Relaxed structures from a DFT study of the ligand transfer F* + BCl3 → Cl* + BFCl2, which hands Cl to a top Hf atom (originally bonded to 5 F and 3 O) on fluorinated monoclinic HfO2(-111), with 18.3 F per nm²

They can include metastable forms and reference structures, such as a clean host or a free molecule. Learned potentials proposed many of the starting structures, and made any amorphous part.

A slab (BCl3F48Hf36O48), relaxed in r2SCAN+rVV10 with the first 48 atoms held:
136
Lattice="11.8704 0 0 -4.9449 11.0328 0 0 0 27.5" pbc="T T F"
F 9.338 1.95 6.002
F 3.736 5.632 6
F -1.868 9.308 6
F 6.496 1.331 6.55
F 0.893 5.012 6.549
F 7.156 8.689 6.55
F 2.478 2.904 6.79
F 8.741 6.584 6.793
F 3.136 10.257 6.793
F -0.059 2.375 6.91
F 6.208 6.051 6.912
F 0.603 9.726 6.913
F 7.902 3.656 7.112
F 2.297 7.333 7.113
F -3.308 11.009 7.113
F 10.588 0.273 7.436
F 4.982 3.952 7.436
F -0.624 7.63 7.437
O 4.238 0.622 7.831
Hf 9.644 2.478 7.787
O -1.368 4.301 7.831
Hf 4.039 6.155 7.787
O 4.898 7.978 7.832
Hf -1.566 9.832 7.786
Hf 6.326 0.195 8.047
Hf 0.721 3.875 8.045
Hf 6.986 7.552 8.046
Hf 3.796 2.488 8.232
Hf -1.809 6.166 8.234
Hf 4.457 9.844 8.233
F 8.348 0.873 8.5
F 2.743 4.551 8.499
F -2.862 8.229 8.502
Hf 0.484 0.349 8.714
Hf 6.749 4.027 8.713
Hf 1.143 7.705 8.713
F 1.806 2.053 8.871
O 5.873 2.157 8.941
F 8.072 5.729 8.873
O 0.267 5.835 8.941
F 2.467 9.407 8.875
O 6.533 9.512 8.942
O -0.677 2.062 9.205
O 5.588 5.74 9.205
O -0.017 9.419 9.206
O 8.494 3.226 9.455
O 2.889 6.904 9.455
O -2.716 10.583 9.456
O 3.81 2.912 10.171
O -1.794 6.592 10.171
O 4.471 10.269 10.173
O 6.602 0.202 10.48
O 0.996 3.878 10.478
O 7.26 7.558 10.479
O 0.211 0.252 10.816
O 6.477 3.928 10.815
O 0.871 7.607 10.816
Hf 5.504 1.972 11.089
Hf -0.102 5.649 11.088
Hf 6.163 9.328 11.09
O 4.212 0.419 11.271
Hf -0.292 2.311 11.297
O -1.394 4.096 11.268
Hf 5.973 5.988 11.296
O 4.871 7.775 11.271
Hf 0.368 9.666 11.298
O 9.631 1.684 11.535
Hf 8.53 3.469 11.514
O 4.026 5.361 11.534
Hf 2.924 7.146 11.513
O -1.579 9.039 11.536
Hf -2.68 10.825 11.513
Hf 8.343 0.131 11.719
Hf 2.737 3.808 11.716
Hf -2.867 7.487 11.715
O 1.761 1.851 11.99
O 8.026 5.529 11.986
O 2.422 9.206 11.989
O 7.245 1.902 12.333
O 1.638 5.578 12.329
O -3.967 9.26 12.331
O 4.433 2.865 12.638
O -1.174 6.541 12.637
O 5.093 10.221 12.641
O -0.264 2.549 13.353
O 6.002 6.228 13.351
O 0.397 9.905 13.354
O 2.649 0.045 13.608
O 8.921 3.73 13.606
O 3.306 7.394 13.605
O 2.367 3.619 13.859
F 6.44 3.726 13.941
O -3.237 7.3 13.854
F 0.829 7.404 13.939
O 3.026 10.972 13.862
F 0.169 0.048 13.953
Hf 1.491 1.756 14.087
Hf 7.758 5.435 14.084
Hf 2.15 9.107 14.086
F 5.496 1.215 14.313
F -0.109 4.893 14.312
F 6.161 8.569 14.311
Hf 4.446 3.284 14.574
Hf -1.161 6.961 14.574
Hf 5.101 10.637 14.578
Hf 7.521 1.898 14.77
Hf 1.915 5.575 14.767
Hf -3.688 9.253 14.763
O 9.609 1.473 14.967
Hf -1.409 3.299 15.037
O 4.005 5.151 14.969
Hf 4.857 6.975 15.031
O -1.599 8.83 14.971
Hf -0.749 10.656 15.036
F 3.254 1.824 15.376
F -2.36 5.511 15.377
F 3.916 9.164 15.362
F 0.341 2.134 15.691
F 6.606 5.794 15.689
F 1.001 9.478 15.694
F 8.33 3.38 15.914
F 2.711 7.063 15.911
F -2.902 10.743 15.91
F 5.777 2.864 16.013
F 0.171 6.539 16.012
F 6.429 10.203 16.021
F 7.339 0.753 16.255
F 1.759 4.429 16.259
F 8.02 8.104 16.254
F 4.505 0.144 16.822
F -1.067 3.876 16.802
F 5.186 7.499 16.813
Cl 10.885 1.261 18.513
Cl 3.997 10.003 18.517
B 5.612 10.603 18.786
Cl 6.87 9.539 19.324
